Simulation summary

Within r2SCAN, an Au dopant on a Rh site (site 1 of 2) in Ca₂Rh₄NiB₄ (Fmmm) (1/12 substitution) is found to have an energy of substitution of 1.8 eV.
Within SOGGA, In substituting for Al in CuZn2AlTe4 (I-42m) (1 in 5) (remark: doubtful: it includes the strain energy of another functional's geometry) is found to have an energy of substitution of 0.3 eV.
Rh substituting for Ga in TlSe-type InGaTe2 (I4/mcm) (1 in 8) was studied in LDA (remark: doubtful: it includes the strain energy of another functional's geometry), where its energy of substitution equals 1.6 eV.
Within PET-OMAD-S (machine-learned potential), a Ga dopant on an In site in B2 RhIn (1/16 substitution) is found to have an energy of substitution of -0.3 eV.
Within r2SCAN, a Rb dopant on a Sr site (8-fold site) in beta-Sr₂SiO₄ (1/8 substitution) is found to have an energy of substitution of 5.6 eV.
Within r2SCAN, a Li dopant on a Cu site in Ca₄Cu (P-1) (1/6 substitution) is found to have an energy of substitution of 0.3 eV.
Within r2SCAN, a Ta dopant on a Sr site in SrRh₂B₂ (Fddd) (1/8 substitution) is found to have an energy of substitution of 4.3 eV.
A W dopant on a Cu site in infinite-layer SrCuO₂ (1/8 substitution) was studied in HSE06, where its energy of substitution equals -3.3 eV.
A Sr dopant on a Ca site in CaNi₃Si₂ (P6/mmm) (1/6 substitution) was studied in HSE06 (remark: doubtful: it includes the strain energy of another functional's geometry), where its energy of substitution equals 0.5 eV.
Within PBEsol, a P dopant on a C site in Hf₂PbC MAX phase (1/8 substitution) (remark: doubtful) is found to have an energy of substitution of 0.4 eV.
A Cr dopant on a Cu site in Cu3Au-type PtCu₃ (1/24 substitution) was studied in PBEsol, where its energy of substitution equals 0.4 eV.
A Pb dopant on a Sb site in Cs₃SbTe₃ (R3m) (1/4 substitution) was studied in PBEsol, where its energy of substitution equals 0.5 eV.